Calculated properties

Formula; Space group; Case; Method; 50% thermal conductivity accumulation frequency [cm-1]; 90% thermal conductivity accumulation frequency [cm-1]
Cu3TaTe2S2; #35; at 600 kelvin; r2SCAN meta-GGA; 39; 60
PbCuP2O7; #14; at 600 kelvin; r2SCAN meta-GGA; 40; 333
NaP; P212121; at 300 K; r2SCAN meta-GGA; 44; 143
NdY3S6; #11; at 300 kelvin; r2SCAN meta-GGA; 49; 123
Na2MnTiS4; #10; at 300 kelvin; r2SCAN meta-GGA; 67; 185
GeSbSe; #52; at 300 kelvin; r²SCAN+rVV10; 22; 88
LuYO2(O2); #8; at 600 kelvin; r2SCAN meta-GGA; 77; 194
Ba2Mg(BO3)2; R-3m; at 600 K; r2SCAN meta-GGA; 84; 297
AgBiZrS4; #74; at 300 kelvin; r2SCAN meta-GGA; 27; 102
MgO; Fm-3m; at 300 K; r2SCAN meta-GGA; 216; 401
Ca2ZnO3; #36; at 300 kelvin; r2SCAN meta-GGA; 74; 185
Ca3PI3; #214; at 600 kelvin; r²SCAN+rVV10; 27; 59
Cs2Mn3Se4; #72; at 300 kelvin; r²SCAN+rVV10; 37; 99
Rb2Sn(IO3)6; #148; at 300 kelvin; r2SCAN meta-GGA; 34; 151
gamma-Cu2V2O7; -; at 300 kelvin; r2SCAN meta-GGA; 49; 225
Zn3MnSe4; #215; at 600 kelvin; r2SCAN meta-GGA; 40; 98
Cu3CrS4; #215; at 300 kelvin; r2SCAN meta-GGA; 33; 65
TlAgUSe3; #63; at 300 kelvin; r²SCAN+rVV10; 47; 118
CaZnOS; #36; at 300 kelvin; r2SCAN meta-GGA; 58; 165
CaZnNiF6; #102; at 300 kelvin; r²SCAN+U; 71; 200
Pt2CrSe6; #12; at 300 kelvin; r²SCAN+rVV10; 51; 94
MnIn2Cr2S6; #12; at 300 kelvin; r2SCAN meta-GGA; 45; 135
L21 Co2FeAl; -; at 600 kelvin; r2SCAN meta-GGA; 156; 230
WOF3; #19; at 600 kelvin; r²SCAN+U; 43; 769
CuAl2O4; I41/amd; at 300 K; r2SCAN meta-GGA; 114; 399
CuMoO4; #2; at 300 kelvin; r2SCAN meta-GGA; 63; 223
BaSi2O5; Pnma; at 600 K; r2SCAN meta-GGA; 117; 620
Na4Cd2Si3O10; #15; at 600 kelvin; r2SCAN meta-GGA; 49; 207
MgCdSeS; #156; at 300 kelvin; r²SCAN+rVV10; 48; 139
SrTiTeO6; #163; at 600 kelvin; r2SCAN meta-GGA; 63; 186
jadeite (NaAlSi2O6); -; at 600 kelvin; r2SCAN meta-GGA; 100; 456
Sr2CaO3; P-3m1; at 300 K; r2SCAN meta-GGA; 75; 195